First-principles data

r2SCAN+rVV10 predicts that Li2Ba2CeSe5 (C2/m) has a valence-band separation Ev1 − Ev2 of 0.02 eV.

DFT (r2SCAN) predicts that BaZn3V2O8(OH)2 (R-3m) has a valence-band separation Ev1 − Ev2 of 0.00 eV.

DFT (r2SCAN) gives Zr2NiRuSb2 (I-42d) a valence-band separation Ev1 − Ev2 of 0.14 eV.

r2SCAN+rVV10 predicts that C2H4AgN5O5 (Cc) has a valence-band separation Ev1 − Ev2 of 0.00 eV.

DFT (r2SCAN) predicts that La2ZnPtO6 (C2/m) has a valence-band separation Ev1 − Ev2 of 0.48 eV.

r2SCAN+rVV10 gives KPbScCl6 (P-31c) a valence-band separation Ev1 − Ev2 of 0.00 eV.

r2SCAN+rVV10 gives CsRbSiTe2S (C2/m) a valence-band separation Ev1 − Ev2 of 0.05 eV.

r2SCAN+rVV10 gives Cs2CuAuBr2Cl4 (I4/mmm) a valence-band separation Ev1 − Ev2 of 0.65 eV.

r2SCAN+rVV10 predicts that Tl2GeS3 (P-1) has a valence-band separation Ev1 − Ev2 of 0.01 eV.

r2SCAN+rVV10 predicts that BaSrNBr (R3m) has a valence-band separation Ev1 − Ev2 of 0.01 eV.

DFT (r2SCAN) gives Mg2SnSiP4 (I-4) a valence-band separation Ev1 − Ev2 of 0.02 eV.

DFT (r2SCAN) predicts that CsPbNpO6 (Imma) has a valence-band separation Ev1 − Ev2 of 0.01 eV.

DFT (r2SCAN) gives calcium pentafluoroaluminate (Immm) a valence-band separation Ev1 − Ev2 of 0.05 eV.

DFT (r2SCAN) predicts that SrMgSi (P63/mmc) has a valence-band separation Ev1 − Ev2 of 0.00 eV.

DFT (r2SCAN) gives Sc2RhAl (F-43m) a valence-band separation Ev1 − Ev2 of 0.00 eV.

DFT (r2SCAN) predicts that Pb3ZrTi2O9 (Cm) has a valence-band separation Ev1 − Ev2 of 0.58 eV.